Within MACE-MPA-0 (machine-learned potential), a nanosheet of MoW₃S₈ (uniaxial ΔL/L0 = -2% along the in-plane direction orthogonal to a shortest lattice vector) is found to have an energy relative to the unstrained cell of 5.453 meV/atom and a uniaxial stress, positive in tension of -3.014 N/m.
Al₂PAs (space group R3m, No. 160) (+3% equibiaxial strain in (0001)) was studied in PBEsol, where its energy relative to the unstrained cell equals 19.67 meV/atom and its mean in-plane stress, positive in tension equals 4.702 GPa.